DFT results

When ordered Ga0.5Al1.5O3 in No. 148 is calculated with PBEsol, the lowest optical phonon at the zone centre (negative if imaginary) is 172.7 cm⁻¹, the mean electronic relative permittivity is 3.401, the long-wavelength refractive index (mean over directions) is 1.844 and the birefringence (extraordinary less ordinary index) is -0.083. We ran PET-OMAD-S (machine-learned potential) on Ni3Au2Cd3 in Pmmm (+1.6% biaxial strain in the (001) plane, other dimensions held) and found that its lowest optical phonon at the zone centre (negative if imaginary) is 56.65 cm⁻¹. When zirconium silicate in No. 65 is calculated with PBEsol, the lowest optical phonon at the zone centre (negative if imaginary) is 133.7 cm⁻¹, the mean electronic relative permittivity is 4.588 and the long-wavelength refractive index (mean over directions) is 2.142. Experimentally, ZrSiO4 (phase not stated) has an electronic permittivity of 3.8 (refractive index squared). Experimentally, ZrSiO4 (zircon, I41/amd) has a refractive index of 1.94 (at 589 nm, mean over optical directions). When intermetallic LiNiGa2 in No. 225 is calculated with PBEsol, the lowest optical phonon at the zone centre (negative if imaginary) is 164.7 cm⁻¹. When In2Zn3Si3N8 in No. 6 is calculated with PET-OMAD-S (machine-learned potential), the lowest optical phonon at the zone centre (negative if imaginary) is 72.47 cm⁻¹. When Sc2InN3 (scandium indium nitride) in No. 71 (at 6 GPa) is calculated with PET-MAD-S 1.6 (machine-learned potential), the lowest optical phonon at the zone centre (negative if imaginary) is 159.4 cm⁻¹. We ran PBE+U on lithium niobate-type magnesium titanate and found that its lowest optical phonon at the zone centre (negative if imaginary) is 235.4 cm⁻¹. When zinc-blende SiGe in F-43m (+2.4% biaxial strain in the (110) plane) is calculated with Tersoff (force field), the lowest optical phonon at the zone centre (negative if imaginary) is 418.5 cm⁻¹. When tetragonal platinum(II) sulfide (-2% biaxial strain in the (001) plane) is calculated with SevenNet-0 (machine-learned potential), the lowest optical phonon at the zone centre (negative if imaginary) is 67.77 cm⁻¹. We ran PET-OMat-S (machine-learned potential) on Cd3Zn2S4Te in No. 119 and found that its lowest optical phonon at the zone centre (negative if imaginary) is 31.17 cm⁻¹. We ran PET-OMat-S (machine-learned potential) on Ta3HfCN3 in No. 38 and found that its lowest optical phonon at the zone centre (negative if imaginary) is 99.02 cm⁻¹. We ran PBE on GaAl2As3 (gallium aluminum arsenide) in No. 156 and found that its lowest optical phonon at the zone centre (negative if imaginary) is 60.45 cm⁻¹. We ran BLYP+D3 on 2H beta-gallium selenide (at 1.5 GPa) and found that its lowest optical phonon at the zone centre (negative if imaginary) is 28.99 cm⁻¹. We ran PET-OMAD-S (machine-learned potential) on ordered Ga0.5Al0.5As in No. 156 and found that its lowest optical phonon at the zone centre (negative if imaginary) is 56.36 cm⁻¹. We ran MACE-MPA-0 (machine-learned potential) on LaTiAl2O6 (lanthanum titanium aluminum oxide) in No. 121 and found that its lowest optical phonon at the zone centre (negative if imaginary) is -238.5 cm⁻¹. When Ca3PSb in Pmm2 (-2.25% biaxial strain in the (010) plane, other dimensions held) is calculated with PBE, the lowest optical phonon at the zone centre (negative if imaginary) is 56.27 cm⁻¹. We ran SevenNet-0 (machine-learned potential) on SrRu2As2 in I4/mmm (-3% uniaxial strain along [100]) and found that its lowest optical phonon at the zone centre (negative if imaginary) is 50.47 cm⁻¹. When niobium(V) oxide in No. 55 (+0.5% uniaxial strain along [010]) is calculated with r2SCAN, the lowest optical phonon at the zone centre (negative if imaginary) is 37.13 cm⁻¹, the mean electronic relative permittivity is 4.083 and the long-wavelength refractive index (mean over directions) is 2.021. In experiments on unstrained Nb2O5 (B, C2/c), the refractive index is 2.64 (at 632.8 nm). When strontium cyanamide in No. 166 is calculated with AM05, the lowest optical phonon at the zone centre (negative if imaginary) is -629.2 cm⁻¹. We ran PET-MAD-S 1.6 (machine-learned potential) on CsCuCl2 in Cmcm and found that its lowest optical phonon at the zone centre (negative if imaginary) is -56.26 cm⁻¹. When Mg3ZnO4 in Pm-3m (+2.4% shear strain between [001] and [110]) is calculated with PBE+D3(BJ), the lowest optical phonon at the zone centre (negative if imaginary) is 182.9 cm⁻¹. We ran PET-OMat-S (machine-learned potential) on NaGe5 in P-421m and found that its lowest optical phonon at the zone centre (negative if imaginary) is 31.81 cm⁻¹. We ran MACE-MPA-0 (machine-learned potential) on Ga4Al3As7 (gallium aluminum arsenide) in No. 8 and found that its lowest optical phonon at the zone centre (negative if imaginary) is 63.36 cm⁻¹. We ran SevenNet-l3i5 (machine-learned potential) on scandium tantalate in No. 115 and found that its lowest optical phonon at the zone centre (negative if imaginary) is -148.1 cm⁻¹. When ordered Zr0.5Ti0.5C in No. 59 is calculated with PET-OMAD-S (machine-learned potential) (remark: doubtful: it relaxed to a cell whose proportions differ from the given one's by over 8%), the lowest optical phonon at the zone centre (negative if imaginary) is 167.5 cm⁻¹. We ran SevenNet-l3i5 (machine-learned potential) on Fe2Ag4GaSi in R-3m and found that its lowest optical phonon at the zone centre (negative if imaginary) is 31.80 cm⁻¹. We ran PBE on Al3NP2 in No. 156 (-3% biaxial strain in the (0001) plane) and found that its lowest optical phonon at the zone centre (negative if imaginary) is 87.82 cm⁻¹. When intermetallic NbAlBi in No. 9 is calculated with PET-OMat-S (machine-learned potential), the lowest optical phonon at the zone centre (negative if imaginary) is 44.76 cm⁻¹. When InAlPSb in Pmm2 (-1% biaxial strain in the (001) plane) is calculated with PET-OMat-S (machine-learned potential), the lowest optical phonon at the zone centre (negative if imaginary) is 63.83 cm⁻¹. We ran PET-MAD-S 1.6+D3(BJ) (machine-learned potential) on MgCd4ZnTe6 (magnesium cadmium zinc telluride) in No. 8 and found that its lowest optical phonon at the zone centre (negative if imaginary) is 28.24 cm⁻¹. When MgCdZn2S4 (magnesium cadmium zinc sulfide) in No. 156 is calculated with PBEsol, the lowest optical phonon at the zone centre (negative if imaginary) is 41.55 cm⁻¹. When SnCe2SiO8 in No. 119 (+2% biaxial strain in the (110) plane) is calculated with PBE, the lowest optical phonon at the zone centre (negative if imaginary) is 70.25 cm⁻¹.